DFT results

monoclinic ordered In0.5Ga1.5NAs (Pm), neutral Ga monovacancy (site 1 of 3), 32-atom supercell / HSE / density of states within about 0.4 eV of the Fermi energy 0.098 states/eV per atom
YIn3Te4 (R-3m) / HSEsol / density of states within about 0.4 eV of the Fermi energy 0.222 states/eV per atom
hexagonal Al3 Ni1 Ta2 (P6_3/mmc) / r²SCAN / density of states within about 0.4 eV of the Fermi energy 0.415 states/eV per atom
tetragonal Ga1 Sc1 Y1 (P4/nmm), neutral Ga-on-Y antisite defect, 24-atom supercell / GGA-PBEsol / density of states within about 0.4 eV of the Fermi energy 1.118 states/eV per atom
tetragonal Ni2 Rh1 V1 (P4/mmm) / LDA / density of states within about 0.4 eV of the Fermi energy 1.118 states/eV per atom
orthorhombic Bi4 Ca1 Ti3 (Fmmm), Ca-site W, sublattice concentration 1/4 / GGA-PBEsol / density of states within about 0.4 eV of the Fermi energy 0.582 states/eV per atom
Ti3SnH (Pm-3m) / BEEF-vdW / density of states within about 0.4 eV of the Fermi energy 1.062 states/eV per atom
β-MoB2 (R-3m), Na substituting for Mo, 1 in 8 / GGA-PBEsol / density of states within about 0.4 eV of the Fermi energy 0.256 states/eV per atom
ScRh2Ni (P4/mmm), Pt substituting for Ni, 1 in 8 / GGA-PBEsol / density of states within about 0.4 eV of the Fermi energy 1.042 states/eV per atom
Au4Sn3 (I-43d), Sb substituting for Sn, 1 in 12 / GGA-PBEsol / density of states within about 0.4 eV of the Fermi energy 0.362 states/eV per atom
Ba8Rh3Ag (R-3m), neutral Ba vacancy (next to 1 Ag and 2 Rh), 24-atom cell / BEEF-vdW / density of states within about 0.4 eV of the Fermi energy 0.704 states/eV per atom
MgTiPd (P4/nmm), Nb substituting for Ti, 1 in 8 / r2SCAN+D3(BJ) / density of states within about 0.4 eV of the Fermi energy 0.501 states/eV per atom